With DFT-PBEsol, we obtain for S migration by the interstitial mechanism in wurtzite BeO in P63mc (path: the lowest for long-range travel along one line, charge +2) (remark: not checked against measurements) a migration energy ΔEm of 0.68 eV.
With DFT (r2SCAN), we obtain for diffusion of the substitutional Mn–V_Al complex along the [1-10]-axis Σ3 (111) symmetric tilt grain boundary of IrAl (CsCl type) (remark: not checked against measurements) a diffusion barrier along [1-10] of 1.38 eV, a diffusion barrier along [11-2] of 1.38 eV, a migration barrier along the easiest direction, referenced to bulk of -1.75 eV and a migration barrier in the easiest direction minus the bulk's, plus the segregation energy of 0.08 eV.
With PBEsol on r²SCAN geometries, we obtain for vacancy-assisted Nb migration in WSi2 (tungsten silicide) in I4/mmm, tetragonal (on W's site, paired with a vacancy of W) (remark: not checked against measurements; a structure wasn't relaxed in its final electronic state; an upper bound; activation energies built on it missed their lab check) an in-plane migration barrier, (001) plane of 6.89 eV, an upper bound on the migration barrier for three-dimensional diffusion of 9.85 eV and an E_saddle,max (solute hops) − E_min (solute–vacancy pair) of 6.23 eV.
With PBEsol on r²SCAN geometries, we obtain for vacancy-assisted Na migration in NbB2 (niobium boride) in P6/mmm, hexagonal (on Nb's site, paired with a vacancy of Nb) (remark: not checked against measurements; activation energies built on it missed their lab check) an in-plane migration barrier, (001) plane of 6.59 eV, an upper bound on the migration barrier for three-dimensional diffusion of 9.01 eV and an E_saddle,max (solute hops) − E_min (solute–vacancy pair) of 3.17 eV.
With RPBE, we obtain for diffusion of the pair of substitutional Cl and a vacancy on Si sites along the (103)[010] symmetric tilt grain boundary in C11b MoSi2 (remark: not checked against measurements) a diffusion barrier along [010] of 2.15 eV, a diffusion barrier along [-301] of 2.58 eV, a migration barrier along the easiest direction, referenced to bulk of 0.78 eV and a migration barrier in the easiest direction minus the bulk's, plus the segregation energy of -0.69 eV.
With PBEsol on r²SCAN geometries, we obtain for vacancy-assisted Fe migration in VN (vanadium nitride) in P-6m2, hexagonal (on N's site, paired with a vacancy of N) (remark: not checked against measurements; an upper bound; activation energies built on it missed their lab check) an in-plane migration barrier, (001) plane of 3.39 eV, an upper bound on the migration barrier for three-dimensional diffusion of 4.56 eV and an E_saddle,max (solute hops) − E_min (solute–vacancy pair) of 2.98 eV.
Calculations on Zn interstitial migration in Ta2AlC (tantalum aluminum carbide) in P6_3/mmc, hexagonal with RPBE on r²SCAN geometries (remark: not checked against measurements) yield an in-plane migration barrier, (001) plane of 0.44 eV, an upper bound on the migration barrier for three-dimensional diffusion of 8.34 eV and a transition-state solution energy of Zn, highest saddle, vs. elemental bulk Zn of 2.03 eV.
With PBEsol on r²SCAN geometries, we obtain for vacancy-assisted Sn migration in TaC (tantalum carbide) in Fm-3m, cubic (on Ta's site, paired with a vacancy of Ta) (remark: not checked against measurements; activation energies built on it missed their lab check) a migration barrier in all three dimensions of 5.42 eV and an E_saddle,max (solute hops) − E_min (solute–vacancy pair) of 2.00 eV.
Calculations on W interstitial migration in TaN (tantalum nitride) in P-62m, hexagonal with RPBE on r²SCAN geometries (remark: not checked against measurements) yield an in-plane migration barrier, (001) plane of 2.12 eV and a migration barrier in all three dimensions of 2.36 eV.
Calculations on vacancy-assisted Ni migration in Ti in P6_3/mmc, hexagonal (on Ti's site, paired with a vacancy of Ti) with RPBE on r²SCAN geometries (remark: not checked against measurements; a lower path may be missing) yield an in-plane migration barrier, (001) plane of 0.70 eV and an E_saddle,max (solute hops) − E_min (solute–vacancy pair) of 0.70 eV.
With optB86b-vdW on r²SCAN geometries, we obtain for vacancy-assisted Sb migration in Rh-Al compound RhAl in Pm-3m, cubic (starting from Sb on Rh's site and a vacancy of Rh, whose lowest pair has Sb moved to Al's site) (remark: not checked against measurements; an upper bound; activation energies built on it missed their lab check) a migration barrier in all three dimensions of 3.06 eV and an E_saddle,max (solute hops) − E_min (solute–vacancy pair) of 0.59 eV.
With RPBE on r²SCAN geometries, we obtain for Sn interstitial migration in HfC (hafnium carbide) in Fm-3m, cubic (remark: not checked against measurements) a migration barrier in all three dimensions of 3.54 eV, a transition-state solution energy of Sn, highest saddle, vs. elemental bulk Sn of 13.26 eV, an energy of the true interstitial relative to the lowest-energy configuration, in which it occupies a host site of 2.01 eV and an interstitial migration energy Em along a path that never takes a substitutional site of 1.52 eV.
Calculations on Zr migration by the vacancy mechanism in TaSi2 in P6222 (on Ta's site, paired with a vacancy of Ta) with RPBE on r²SCAN geometries (remark: not checked against measurements; an upper bound; activation energies built on it missed their lab check) yield a diffusion barrier along [001] of 5.38 eV, an upper bound on the migration barrier for three-dimensional diffusion of 5.42 eV and an E_saddle,max (solute hops) − E_min (solute–vacancy pair) of 4.48 eV.
With DFT (r2SCAN), we obtain for vacancy-assisted Ga migration in TiSi (titanium silicide) in Pnma, orthorhombic (on Si's site, paired with a vacancy of Si, axes b < c < a) (remark: not checked against measurements; activation energies built on it missed their lab check) a diffusion barrier along [100] of 2.98 eV, an upper bound on the migration barrier for three-dimensional diffusion of 3.09 eV and an E_saddle,max (solute hops) − E_min (solute–vacancy pair) of 2.88 eV.
Calculations on vacancy-assisted Zr migration in W2C (tungsten carbide) in P-31m, trigonal (on W's site, paired with a vacancy of W) with RPBE on r²SCAN geometries (remark: not checked against measurements; activation energies built on it missed their lab check) yield an in-plane migration barrier, (001) plane of 3.08 eV, an upper bound on the migration barrier for three-dimensional diffusion of 3.14 eV and an E_saddle,max (solute hops) − E_min (solute–vacancy pair) of 2.64 eV.
Calculations on W migration by the vacancy mechanism in Al in Fm-3m (on Al's site, paired with a vacancy of Al) with RPBE on r²SCAN geometries (remark: not checked against measurements) yield a migration barrier in all three dimensions of 2.38 eV, an E_saddle,max (solute hops) − E_min (solute–vacancy pair) of 2.38 eV and an Eb(solute–vacancy), with Eb > 0 for attraction of 0.03 eV.
Calculations on V migration by the interstitial mechanism in CoSi2 in Fm-3m with RPBE on r²SCAN geometries (remark: not checked against measurements) yield a migration barrier in all three dimensions of 3.07 eV and a transition-state solution energy of V, highest saddle, vs. elemental bulk V of 2.26 eV.
Calculations on diffusion of the O self-interstitial along the (01-12) twin boundary in corundum Al2O3 (charge 0) with DD-PBE0 (remark: the same calculation in r2SCAN missed its lab check) yield a diffusion barrier along [2-1-10] of 2.18 eV, a diffusion barrier along [01-1-1] of 1.06 eV, a migration barrier along the easiest direction, referenced to bulk of -0.60 eV and a migration barrier in the easiest direction minus the bulk's, plus the segregation energy of -1.42 eV.
With optB86b-vdW on r²SCAN geometries, we obtain for vacancy-assisted Na migration in Pd2Si (palladium silicide) in P-62m, hexagonal (on Pd's site, paired with a vacancy of Pd) (remark: not checked against measurements; activation energies built on it missed their lab check) an in-plane migration barrier, (001) plane of 1.25 eV, an upper bound on the migration barrier for three-dimensional diffusion of 1.68 eV and an E_saddle,max (solute hops) − E_min (solute–vacancy pair) of 0.55 eV.
With optB86b-vdW on r²SCAN geometries, we obtain for vacancy-assisted Li migration in Ni3Si (nickel silicide) in Pm-3m, cubic (on Ni's site, paired with a vacancy of Ni) (remark: not checked against measurements; an upper bound; activation energies built on it missed their lab check) a migration barrier in all three dimensions of 0.91 eV and an E_saddle,max (solute hops) − E_min (solute–vacancy pair) of 0.45 eV.
Calculations on diffusion of the pair of substitutional C and a vacancy on Si sites along the coincidence interface of tetragonal WSi2(110) with Ti-terminated TiN(111) (matched at 4:9 surface cells, rotated by 0.2°, TiN strained by 1.2% and 0.4%) with DFT-PBEsol (remark: the same calculation in r2SCAN missed its lab check; an idealized interface) yield a diffusion barrier along [-111] of 2.13 eV, an in-plane diffusion barrier normal to [-111] of 2.13 eV, a migration barrier along the easiest direction, referenced to bulk of 0.20 eV and a migration barrier in the easiest direction minus the bulk's, plus the segregation energy of -1.01 eV.
With DFT (r2SCAN), we obtain for vacancy-assisted Bi migration in Ni2Si (nickel silicide) in Pnma, orthorhombic (starting from Bi on Ni's site and a vacancy of Ni, whose lowest pair has Bi moved to Si's site, axes b < a < c) (remark: not checked against measurements; an upper bound; activation energies built on it missed their lab check) a diffusion barrier along [010] of 2.18 eV, an upper bound on the migration barrier for three-dimensional diffusion of 2.33 eV and an E_saddle,max (solute hops) − E_min (solute–vacancy pair) of 1.33 eV.
With DFT (r2SCAN), we obtain for vacancy-assisted Ta migration in MoP (molybdenum phosphide) in P-6m2, hexagonal (on Mo's site, paired with a vacancy of Mo) (remark: not checked against measurements; a structure wasn't relaxed in its final electronic state; activation energies built on it missed their lab check) an in-plane migration barrier, (001) plane of 4.12 eV, an upper bound on the migration barrier for three-dimensional diffusion of 5.78 eV and an E_saddle,max (solute hops) − E_min (solute–vacancy pair) of 4.05 eV.
With PBEsol on r²SCAN geometries, we obtain for Ti migration by the vacancy mechanism in NiSi2 in Fm-3m (on Ni's site, paired with a vacancy of Ni) (remark: not checked against measurements; an upper bound; activation energies built on it missed their lab check) a migration barrier in all three dimensions of 2.16 eV and an E_saddle,max (solute hops) − E_min (solute–vacancy pair) of 2.16 eV.
With RPBE, we obtain for diffusion of the pair of substitutional Sb and a vacancy on Si sites along the (011) twin boundary in C54 TiSi2 (with a the shortest axis and c the longest) (remark: not checked against measurements) a diffusion barrier along [100] of 1.81 eV, a diffusion barrier along [01-1] of 1.65 eV, a migration barrier along the easiest direction, referenced to bulk of 0.75 eV and a migration barrier in the easiest direction minus the bulk's, plus the segregation energy of -0.22 eV.
With RPBE on r²SCAN geometries, we obtain for Mo migration by the vacancy mechanism in Ni2Al3 in P-3m1 (on Ni's site, paired with a vacancy of Ni) (remark: not checked against measurements; an upper bound; activation energies built on it missed their lab check) an in-plane migration barrier, (001) plane of 2.25 eV, an upper bound on the migration barrier for three-dimensional diffusion of 2.90 eV and an E_saddle,max (solute hops) − E_min (solute–vacancy pair) of 1.94 eV.
Calculations on Ti migration by the vacancy mechanism in zinc-blende AlAs in F-43m (path: the lowest for long-range travel, on Al's site, paired with a vacancy of Al, charge -2) with DFT (r2SCAN) (remark: not checked against measurements) yield a migration energy ΔEm of 1.69 eV, a migration volume ΔVm = ∂Em/∂P of -3.4 Å³, a minimum ∂Em/∂ε_biax over orientations, (001) plane, tensile strain positive of -19 meV/%, a rate of change of the diffusion barrier with equibiaxial tensile strain in the (001) plane, highest value over orientations of 88 meV/%, a min. dE_m/dε over orientations (uniaxial stress ∥ [110], tensile ε > 0) of -26 meV/% and a (∂Em/∂ε)_max over orientations, uniaxial stress along [110], tension positive of 65 meV/%.
With RPBE on r²SCAN geometries, we obtain for vacancy-assisted Si migration in Os-Al compound OsAl in Pm-3m, cubic (starting from Si on Os's site and a vacancy of Os, whose lowest pair has Si moved to Al's site) (remark: not checked against measurements; an upper bound; activation energies built on it missed their lab check) a migration barrier in all three dimensions of 2.39 eV and an E_saddle,max (solute hops) − E_min (solute–vacancy pair) of 1.53 eV.
Calculations on Be interstitial migration in WC (tungsten carbide) in P-6m2, hexagonal with DFT (r2SCAN) (remark: not checked against measurements) yield an in-plane migration barrier, (001) plane of 5.53 eV, an upper bound on the migration barrier for three-dimensional diffusion of 6.81 eV and a transition-state solution energy of Be, highest saddle, vs. elemental bulk Be of 6.20 eV.
With RPBE on r²SCAN geometries, we obtain for vacancy-assisted Co migration in HfB2 (hafnium boride) in P6/mmm, hexagonal (on Hf's site, paired with a vacancy of Hf) (remark: not checked against measurements; an upper bound; activation energies built on it missed their lab check) an in-plane migration barrier, (001) plane of 4.44 eV and an E_saddle,max (solute hops) − E_min (solute–vacancy pair) of 1.29 eV.
With optB86b-vdW on r²SCAN geometries, we obtain for vacancy-assisted Cd migration in ZrB2 (zirconium boride) in P6/mmm, hexagonal (on Zr's site, paired with a vacancy of Zr) (remark: not checked against measurements; activation energies built on it missed their lab check) an in-plane migration barrier, (001) plane of 5.01 eV, an upper bound on the migration barrier for three-dimensional diffusion of 8.47 eV and an E_saddle,max (solute hops) − E_min (solute–vacancy pair) of 0.82 eV.
Calculations on vacancy-assisted In migration in Sc-Al compound ScAl in Pm-3m, cubic (starting from In on Sc's site and a vacancy of Sc, whose lowest pair has In moved to Al's site) with DFT (r2SCAN) (remark: not checked against measurements; the whole cell distorts, so it may depend on the cell's size; an upper bound; activation energies built on it missed their lab check) yield a migration barrier in all three dimensions of 1.67 eV and an E_saddle,max (solute hops) − E_min (solute–vacancy pair) of 1.30 eV.